Relaxed structures from a DFT study of a neutral Ge atom on Si's site in clean Si(001)-2×1, strained by −1.5% in its plane

They can include metastable forms and reference structures, such as a clean host or a free molecule. Learned potentials proposed many of the starting structures, and made any amorphous part.

A slab (GeH32Si223), relaxed in r2SCAN+rVV10 with the first 64 atoms held:
256
Lattice="15.1441 0 0 0 15.1441 0 0 0 32.5" pbc="T T F"
H 1.122 1.893 6
H 2.664 1.893 6
H 4.908 1.893 6
H 6.45 1.893 6
H 8.694 1.893 6
H 10.236 1.893 6
H 12.48 1.893 6
H 14.022 1.893 6
H 1.122 5.679 6
H 2.664 5.679 6
H 4.908 5.679 6
H 6.45 5.679 6
H 8.694 5.679 6
H 10.236 5.679 6
H 12.48 5.679 6
H 14.022 5.679 6
H 1.122 9.465 6
H 2.664 9.465 6
H 4.908 9.465 6
H 6.45 9.465 6
H 8.694 9.465 6
H 10.236 9.465 6
H 12.48 9.465 6
H 14.022 9.465 6
H 1.122 13.251 6
H 2.664 13.251 6
H 4.908 13.251 6
H 6.45 13.251 6
H 8.694 13.251 6
H 10.236 13.251 6
H 12.48 13.251 6
H 14.022 13.251 6
Si 0 1.893 6.98
Si 3.786 1.893 6.98
Si 7.572 1.893 6.98
Si 11.358 1.893 6.98
Si 0 5.679 6.98
Si 3.786 5.679 6.98
Si 7.572 5.679 6.98
Si 11.358 5.679 6.98
Si 0 9.465 6.98
Si 3.786 9.465 6.98
Si 7.572 9.465 6.98
Si 11.358 9.465 6.98
Si 0 13.251 6.98
Si 3.786 13.251 6.98
Si 7.572 13.251 6.98
Si 11.358 13.251 6.98
Si 0 0 8.354
Si 3.786 0 8.354
Si 7.572 0 8.354
Si 11.358 0 8.354
Si 0 3.786 8.354
Si 3.786 3.786 8.354
Si 7.572 3.786 8.354
Si 11.358 3.786 8.354
Si 0 7.572 8.354
Si 3.786 7.572 8.354
Si 7.572 7.572 8.354
Si 11.358 7.572 8.354
Si 0 11.358 8.354
Si 3.786 11.358 8.354
Si 7.572 11.358 8.354
Si 11.358 11.358 8.354
Si 1.893 0 9.722
Si 5.679 0 9.73
Si 9.465 0 9.722
Si 13.251 0 9.73
Si 1.893 3.786 9.722
Si 5.679 3.786 9.73
Si 9.465 3.786 9.722
Si 13.251 3.786 9.73
Si 1.893 7.572 9.722
Si 5.679 7.572 9.73
Si 9.465 7.572 9.722
Si 13.251 7.572 9.73
Si 1.893 11.358 9.722
Si 5.679 11.358 9.73
Si 9.465 11.358 9.722
Si 13.251 11.358 9.73
Si 1.893 1.893 11.093
Si 5.679 1.893 11.106
Si 9.465 1.893 11.093
Si 13.251 1.893 11.106
Si 1.893 5.679 11.092
Si 5.679 5.679 11.106
Si 9.465 5.679 11.092
Si 13.251 5.679 11.106
Si 1.893 9.465 11.093
Si 5.679 9.465 11.106
Si 9.465 9.465 11.093
Si 13.251 9.465 11.106
Si 1.893 13.251 11.092
Si 5.679 13.251 11.106
Si 9.465 13.251 11.092
Si 13.251 13.251 11.106
Si 0.008 1.893 12.473
Si 3.778 1.893 12.473
Si 7.58 1.893 12.473
Si 11.35 1.893 12.473
Si 0.008 5.679 12.473
Si 3.778 5.679 12.473
Si 7.58 5.679 12.473
Si 11.35 5.679 12.473
Si 0.008 9.465 12.473
Si 3.778 9.466 12.473
Si 7.58 9.465 12.473
Si 11.35 9.466 12.473
Si 0.008 13.251 12.472
Si 3.778 13.251 12.473
Si 7.58 13.251 12.473
Si 11.349 13.251 12.473
Si 0.009 -0.001 13.847
Si 3.769 0 13.847
Si 7.581 0 13.848
Si 11.34 0 13.847
Si 0.018 3.786 13.847
Si 3.778 3.786 13.848
Si 7.59 3.786 13.848
Si 11.349 3.786 13.848
Si 0.009 7.571 13.848
Si 3.769 7.572 13.847
Si 7.581 7.572 13.848
Si 11.34 7.572 13.847
Si 0.017 11.358 13.846
Si 3.778 11.359 13.848
Si 7.59 11.358 13.847
Si 11.349 11.359 13.848
Si 1.888 -0.001 15.247
Si 5.675 0 15.196
Si 9.46 0 15.249
Si 13.246 0 15.194
Si 1.898 3.786 15.248
Si 5.685 3.786 15.196
Si 9.47 3.786 15.249
Si 13.257 3.786 15.195
Si 1.888 7.572 15.248
Si 5.674 7.572 15.196
Si 9.46 7.572 15.249
Si 13.246 7.572 15.195
Si 1.898 11.359 15.247
Si 5.685 11.358 15.196
Si 9.47 11.358 15.249
Si 13.256 11.358 15.194
Si 1.892 1.892 16.631
Si 5.68 1.893 16.56
Si 9.465 1.893 16.634
Si 13.251 1.892 16.558
Si 1.893 5.679 16.633
Si 5.68 5.679 16.56
Si 9.465 5.679 16.634
Si 13.25 5.679 16.559
Si 1.891 9.466 16.631
Si 5.679 9.465 16.559
Si 9.464 9.465 16.634
Si 13.25 9.465 16.558
Si 1.895 13.251 16.633
Si 5.681 13.252 16.56
Si 9.465 13.251 16.634
Si 13.252 13.251 16.558
Si 3.823 1.891 17.968
Si 7.535 1.896 17.973
Si 11.397 1.892 17.969
Si 15.106 1.893 17.969
Si 3.824 5.68 17.97
Si 7.534 5.679 17.972
Si 11.395 5.679 17.972
Si 15.106 5.678 17.97
Si 3.822 9.467 17.968
Si 7.534 9.466 17.972
Si 11.396 9.464 17.97
Si 15.105 9.466 17.969
Si 3.826 13.252 17.972
Si 7.535 13.252 17.972
Si 11.397 13.251 17.969
Si 15.108 13.25 17.968
Si 3.872 0.001 19.347
Si 7.541 0.002 19.346
Si 11.443 -0.001 19.345
Si 15.114 -0.001 19.342
Si 3.817 3.784 19.341
Si 7.49 3.788 19.349
Si 11.39 3.784 19.344
Si 15.059 3.785 19.344
Si 3.865 7.575 19.342
Si 7.538 7.572 19.346
Si 11.44 7.572 19.347
Si 15.108 7.572 19.342
Si 3.821 11.358 19.344
Si 7.489 11.358 19.347
Si 11.393 11.358 19.341
Si 15.062 11.358 19.343
Si 1.924 0.001 20.601
Si 9.497 0.003 20.603
Si 1.863 3.786 20.599
Si 9.438 3.785 20.607
Si 1.918 7.574 20.599
Si 9.492 7.571 20.605
Si 1.865 11.36 20.601
Si 9.439 11.357 20.6
Si 5.714 0.004 20.833
Si 5.643 3.782 20.828
Si 13.219 3.784 20.829
Si 5.705 7.579 20.826
Si 13.281 7.57 20.831
Si 5.648 11.358 20.832
Si 13.221 11.357 20.826
Si 13.287 15.141 20.826
Si 1.88 5.68 21.949
Si 9.469 13.251 21.949
Si 1.896 1.895 21.952
Si 9.471 1.893 21.96
Si 9.475 5.678 21.952
Si 1.893 9.466 21.952
Si 9.467 9.466 21.953
Si 1.895 13.252 21.953
Si 13.257 1.889 22.239
Si 5.639 5.683 22.226
Si 13.247 5.676 22.245
Si 5.681 9.466 22.248
Si 13.252 9.465 22.241
Si 13.255 13.248 22.241
Si 5.681 13.253 22.244
Si 5.685 1.895 22.251
Si 3.686 1.782 23.509
Si 11.27 1.772 23.509
Si 0.105 2.002 23.504
Si 7.681 2.001 23.518
Si 0.095 5.562 23.507
Ge 7.64 5.576 23.543
Si 3.664 5.795 23.504
Si 11.255 5.785 23.509
Si 3.683 9.352 23.507
Si 11.261 9.352 23.506
Si 0.102 9.576 23.504
Si 7.678 9.592 23.51
Si 0.103 13.134 23.507
Si 7.678 13.141 23.503
Si 3.686 13.365 23.508
Si 11.26 13.359 23.503
Si 2.789 3.785 24.249
Si 0.986 7.568 24.245
Si 2.797 11.359 24.249
Si 10.368 11.356 24.248
Si 0.992 15.14 24.247
Si 8.574 15.141 24.242
Si 10.381 3.771 24.256
Si 8.582 7.605 24.274
Si 3.204 0 25.004
Si 8.177 3.749 25.048
Si 0.577 3.782 25.005
Si 3.197 7.573 25.006
Si 10.799 7.573 25.012
Si 0.584 11.354 25.005
Si 8.156 11.37 25.008
Si 10.784 15.136 25.005

A slab (GeH32Si223), relaxed in r2SCAN+rVV10 with the first 64 atoms held:
256
Lattice="15.1441 0 0 0 15.1441 0 0 0 32.5" pbc="T T F"
H 1.122 1.893 6
H 2.664 1.893 6
H 4.908 1.893 6
H 6.45 1.893 6
H 8.694 1.893 6
H 10.236 1.893 6
H 12.48 1.893 6
H 14.022 1.893 6
H 1.122 5.679 6
H 2.664 5.679 6
H 4.908 5.679 6
H 6.45 5.679 6
H 8.694 5.679 6
H 10.236 5.679 6
H 12.48 5.679 6
H 14.022 5.679 6
H 1.122 9.465 6
H 2.664 9.465 6
H 4.908 9.465 6
H 6.45 9.465 6
H 8.694 9.465 6
H 10.236 9.465 6
H 12.48 9.465 6
H 14.022 9.465 6
H 1.122 13.251 6
H 2.664 13.251 6
H 4.908 13.251 6
H 6.45 13.251 6
H 8.694 13.251 6
H 10.236 13.251 6
H 12.48 13.251 6
H 14.022 13.251 6
Si 0 1.893 6.98
Si 3.786 1.893 6.98
Si 7.572 1.893 6.98
Si 11.358 1.893 6.98
Si 0 5.679 6.98
Si 3.786 5.679 6.98
Si 7.572 5.679 6.98
Si 11.358 5.679 6.98
Si 0 9.465 6.98
Si 3.786 9.465 6.98
Si 7.572 9.465 6.98
Si 11.358 9.465 6.98
Si 0 13.251 6.98
Si 3.786 13.251 6.98
Si 7.572 13.251 6.98
Si 11.358 13.251 6.98
Si 0 0 8.354
Si 3.786 0 8.354
Si 7.572 0 8.354
Si 11.358 0 8.354
Si 0 3.786 8.354
Si 3.786 3.786 8.354
Si 7.572 3.786 8.354
Si 11.358 3.786 8.354
Si 0 7.572 8.354
Si 3.786 7.572 8.354
Si 7.572 7.572 8.354
Si 11.358 7.572 8.354
Si 0 11.358 8.354
Si 3.786 11.358 8.354
Si 7.572 11.358 8.354
Si 11.358 11.358 8.354
Si 1.893 0 9.722
Si 5.679 0 9.73
Si 9.465 0 9.722
Si 13.251 0 9.73
Si 1.893 3.786 9.723
Si 5.679 3.786 9.73
Si 9.465 3.786 9.722
Si 13.251 3.786 9.73
Si 1.893 7.572 9.722
Si 5.679 7.572 9.73
Si 9.465 7.572 9.722
Si 13.251 7.572 9.73
Si 1.893 11.358 9.722
Si 5.679 11.358 9.73
Si 9.465 11.358 9.722
Si 13.251 11.358 9.73
Si 1.893 1.893 11.093
Si 5.679 1.893 11.106
Si 9.466 1.893 11.093
Si 13.252 1.893 11.107
Si 1.893 5.679 11.093
Si 5.679 5.679 11.106
Si 9.466 5.679 11.093
Si 13.251 5.679 11.107
Si 1.893 9.465 11.092
Si 5.679 9.465 11.106
Si 9.465 9.465 11.092
Si 13.251 9.465 11.106
Si 1.893 13.251 11.092
Si 5.679 13.251 11.106
Si 9.465 13.251 11.092
Si 13.251 13.251 11.106
Si 0.008 1.892 12.475
Si 3.778 1.893 12.473
Si 7.58 1.892 12.473
Si 11.35 1.893 12.474
Si 0.008 5.679 12.474
Si 3.778 5.679 12.473
Si 7.581 5.679 12.473
Si 11.35 5.679 12.474
Si 0.008 9.465 12.473
Si 3.777 9.465 12.473
Si 7.58 9.465 12.473
Si 11.35 9.465 12.473
Si 0.008 13.251 12.472
Si 3.777 13.252 12.473
Si 7.58 13.251 12.473
Si 11.35 13.251 12.473
Si 3.77 0 13.848
Si 7.582 -0.001 13.848
Si 11.342 0 13.847
Si 0.017 3.786 13.848
Si 3.776 3.786 13.847
Si 7.591 3.786 13.847
Si 11.35 3.786 13.848
Si 0.01 7.573 13.849
Si 3.769 7.572 13.847
Si 7.582 7.572 13.848
Si 11.342 7.573 13.848
Si 0.014 11.358 13.847
Si 3.773 11.358 13.846
Si 7.589 11.358 13.846
Si 11.348 11.358 13.847
Si 0.01 15.142 13.848
Si 5.675 0 15.196
Si 9.461 -0.001 15.248
Si 1.898 3.786 15.249
Si 5.685 3.786 15.193
Si 9.471 3.786 15.248
Si 13.256 3.786 15.197
Si 1.89 7.573 15.249
Si 5.675 7.572 15.196
Si 9.461 7.573 15.249
Si 13.247 7.574 15.196
Si 1.894 11.359 15.248
Si 5.681 11.358 15.191
Si 9.469 11.358 15.248
Si 13.254 11.358 15.196
Si 1.89 15.143 15.249
Si 13.247 15.143 15.195
Si 1.893 1.892 16.632
Si 5.682 1.895 16.558
Si 9.47 1.893 16.633
Si 13.254 1.891 16.558
Si 1.894 5.68 16.634
Si 5.682 5.678 16.558
Si 9.47 5.68 16.633
Si 13.253 5.681 16.559
Si 1.889 9.467 16.634
Si 5.676 9.468 16.557
Si 9.464 9.466 16.634
Si 13.247 9.466 16.561
Si 5.677 13.248 16.556
Si 1.891 13.25 16.635
Si 9.464 13.25 16.634
Si 13.249 13.251 16.561
Si 3.826 1.89 17.967
Si 7.539 1.894 17.969
Si 11.401 1.891 17.97
Si 15.108 1.894 17.971
Si 3.827 5.68 17.969
Si 7.538 5.68 17.968
Si 11.4 5.681 17.972
Si 15.108 5.679 17.972
Si 3.822 9.471 17.968
Si 7.53 9.47 17.968
Si 11.393 9.464 17.975
Si 15.102 9.464 17.973
Si 3.824 13.246 17.971
Si 7.53 13.246 17.967
Si 11.394 13.251 17.974
Si 15.104 13.253 17.973
Si 11.437 0 19.349
Si 15.103 0.002 19.348
Si 3.819 3.783 19.34
Si 7.508 3.788 19.344
Si 11.407 3.786 19.34
Si 15.063 3.786 19.346
Si 3.86 7.578 19.338
Si 7.535 7.576 19.337
Si 15.099 7.571 19.348
Si 7.491 11.358 19.349
Si 11.39 11.359 19.35
Si 15.063 11.359 19.345
Si 3.865 15.14 19.341
Si 7.535 15.139 19.336
Si 11.433 7.572 19.352
Si 3.825 11.357 19.353
Si 1.918 -0.001 20.599
Si 1.867 3.785 20.603
Si 9.457 3.789 20.602
Si 1.915 7.574 20.597
Si 9.479 7.576 20.606
Si 1.866 11.358 20.604
Si 9.435 11.359 20.612
Si 9.482 15.139 20.6
Si 13.276 0.008 20.839
Si 5.659 3.782 20.814
Si 13.231 3.787 20.836
Si 5.703 7.586 20.816
Si 13.273 7.563 20.842
Si 5.656 11.356 20.843
Si 13.224 11.359 20.829
Si 5.708 15.134 20.82
Si 9.536 1.89 21.942
Si 1.886 5.682 21.95
Si 9.54 5.682 21.947
Si 1.896 1.89 21.952
Si 1.896 9.463 21.952
Si 9.47 9.466 21.965
Si 1.896 13.253 21.953
Si 9.47 13.253 21.965
Si 5.665 1.889 22.222
Si 5.631 5.683 22.204
Si 13.257 9.467 22.241
Si 13.257 13.251 22.243
Si 13.239 1.897 22.259
Si 13.235 5.674 22.264
Si 5.688 9.46 22.259
Si 5.688 13.254 22.256
Si 3.686 1.775 23.508
Si 7.676 1.872 23.461
Si 11.247 1.888 23.536
Si 0.101 2.004 23.503
Si 0.097 5.564 23.505
Ge 7.634 5.683 23.516
Si 11.245 5.684 23.542
Si 3.67 5.8 23.505
Si 3.685 9.35 23.509
Si 11.27 9.357 23.514
Si 0.105 9.574 23.507
Si 7.684 9.589 23.532
Si 0.106 13.139 23.508
Si 7.681 13.132 23.531
Si 3.687 13.366 23.509
Si 11.269 13.363 23.514
Si 0.994 0.002 24.25
Si 2.801 3.785 24.243
Si 0.991 7.566 24.25
Si 2.797 11.359 24.248
Si 8.761 3.753 24.269
Si 8.682 7.644 24.281
Si 10.377 11.361 24.256
Si 8.67 15.089 24.26
Si 3.207 -0.001 25.011
Si 10.863 0.033 24.987
Si 0.593 3.783 24.997
Si 10.941 3.782 24.954
Si 10.878 7.544 24.992
Si 3.204 7.575 25.013
Si 0.587 11.356 25.002
Si 8.166 11.362 25.023
